First-principles data

Q: What does r2SCAN+U give for Co1 O4 Ti1 (space group I41md)?
A: The shear modulus is 108 GPa and the Young's modulus (Y) is 281 GPa.

Task: estimate the DFT-PBEsol result for Re3Si (space group R-3c).
Answer: bulk modulus B 293 GPa

Q: What does DFT-PBEsol give for Re3Al (space group Pm-3n)?
A: The ΔHf is 0.1 eV/atom.

Q: What does DFT (r2SCAN) give for Ag1 O5 Ru1 Ta1 (space group P3)?
A: The calculated density is 7.81 g/cc, the energy relative to competing phases is 80 meV per atom and the E_coh is 5.68 eV/atom.

Task: estimate the r2SCAN+rVV10 result for the (100) Cl1 O3 Sc1 Sr2 surface (space group C2/m).
Answer: ionization potential (IP) 5.5 eV

Q: What does DFT (r2SCAN) give for N4 Y5 (space group C2/m)?
A: The volume per atom is 17 Å³ per atom.

Q: What does r2SCAN+rVV10 give for C2 Cu1 La1 O6 (space group P21) (non-spin-polarized)?
A: The calculated density is 4.28 g/cc and the E_coh is 6.07 eV/atom.

Task: estimate the DFT (r2SCAN) result for O5 Sr2 Y2 (space group Pbam).
Answer: energy relative to competing phases 48 meV per atom and E_coh 6.33 eV/atom

Task: estimate the DFT (r2SCAN) result for the (103) Ir1 Mn1 Rh1 surface (space group P4/mmm).
Answer: specific surface energy 2.5 J/m^2

Q: What does r2SCANh give for Ge2ReO6 (space group P-31m)?
A: The volume per atom is 10 Å³ per atom.

Task: estimate the DFT (r2SCAN) result for Ge2 Ru3 (space group I4/mmm).
Answer: volume per atom 14 Å³ per atom

As measured, MnSi (P213) has a band gap of 0 eV (a metal, no gap).
Task: estimate the DFT (r2SCAN) result for MnSi (manganese monosilicide) (space group P21/c).
Answer: calculated band gap Eg 0.0 eV

Task: estimate the derived from r2SCAN and from the RPA on formation and cohesion (on r2SCAN's orbitals) result for In2 Sr1 (space group P63/mmc).
Answer: absolute deviation of the functional's formation energy E_f from the RPA value 0.11 eV/atom

Task: estimate the DFT (r2SCAN) result for Mn2Ni2SiSb (space group I-42d).
Answer: volume per atom 15 Å³ per atom

Q: What does DFT (r2SCAN) give for Ga2 Ge2 O8 Sr1 (space group P21/c)?
A: The calculated band gap Eg is 3.9 eV.

Task: estimate the r2SCAN+rVV10 result for XeBr2 (space group Pmma) (no spin).
Answer: calculated density 4.05 g/cc and E_coh 1.05 eV/atom